SrMgAsF (P4/nmm) / an optimally tuned hybrid (PBE-based) / tuned short-range Fock exchange fraction α 29.4 % / position variance ⟨r²⟩ − ⟨r⟩² of the tuning Wannier function 3.44 Å²
wurtzite-derived Zn3MoN4 / an optimally tuned hybrid (PBE-based) / tuned short-range Fock exchange fraction α 15.2 % / position variance ⟨r²⟩ − ⟨r⟩² of the tuning Wannier function 1.77 Å²
tetragonal AgInS2 / an optimally tuned hybrid (PBE-based) / tuned short-range Fock exchange fraction α 27.0 % / position variance ⟨r²⟩ − ⟨r⟩² of the tuning Wannier function 2.18 Å²
PbAs2O6 (P-31m) / an optimally tuned hybrid (PBE-based) / tuned short-range Fock exchange fraction α 24.8 % / position variance ⟨r²⟩ − ⟨r⟩² of the tuning Wannier function 0.88 Å²
Cu2MgSnS4 (I-42m) / an optimally tuned hybrid (PBE-based) / tuned short-range Fock exchange fraction α 24.4 % / position variance ⟨r²⟩ − ⟨r⟩² of the tuning Wannier function 3.64 Å²
ZnInAsTe (Pmm2) / an optimally tuned hybrid (PBE-based) / tuned short-range Fock exchange fraction α 26.2 % / position variance ⟨r²⟩ − ⟨r⟩² of the tuning Wannier function 3.54 Å²
alpha-BaCu2S2 / an optimally tuned hybrid (PBE-based) / tuned short-range Fock exchange fraction α 26.5 % / position variance ⟨r²⟩ − ⟨r⟩² of the tuning Wannier function 0.68 Å²
beta-InSe (P63/mmc) / an optimally tuned hybrid (PBE-based) / tuned short-range Fock exchange fraction α 29.7 % / position variance ⟨r²⟩ − ⟨r⟩² of the tuning Wannier function 2.82 Å²
tetragonal rutile SnO2 / an optimally tuned hybrid (PBE-based) / tuned short-range Fock exchange fraction α 25.3 % / position variance ⟨r²⟩ − ⟨r⟩² of the tuning Wannier function 0.88 Å²
InSb7(PO4)8 (Cm) / an optimally tuned hybrid (PBE-based) / tuned short-range Fock exchange fraction α 30.8 % / position variance ⟨r²⟩ − ⟨r⟩² of the tuning Wannier function 0.96 Å²
AgInTe2 (I-42d) / an optimally tuned hybrid (PBE-based) / tuned short-range Fock exchange fraction α 30.8 % / position variance ⟨r²⟩ − ⟨r⟩² of the tuning Wannier function 3.20 Å²
AgCdInS3 (C2221) / an optimally tuned hybrid (PBE-based) / tuned short-range Fock exchange fraction α 27.3 % / position variance ⟨r²⟩ − ⟨r⟩² of the tuning Wannier function 2.14 Å²
GaO (Imm2) / an optimally tuned hybrid (PBE-based) / tuned short-range Fock exchange fraction α 37.1 % / position variance ⟨r²⟩ − ⟨r⟩² of the tuning Wannier function 2.08 Å²
Ca2Zr3O8 (C2/m) / an optimally tuned hybrid (PBE-based) / tuned short-range Fock exchange fraction α 26.2 % / position variance ⟨r²⟩ − ⟨r⟩² of the tuning Wannier function 1.12 Å²
ZnGaAlSe4 (I-4) / an optimally tuned hybrid (PBE-based) / tuned short-range Fock exchange fraction α 34.6 % / position variance ⟨r²⟩ − ⟨r⟩² of the tuning Wannier function 2.55 Å²
AlSiTe (R-3m) / an optimally tuned hybrid (PBE-based) / tuned short-range Fock exchange fraction α 21.1 % / position variance ⟨r²⟩ − ⟨r⟩² of the tuning Wannier function 2.34 Å²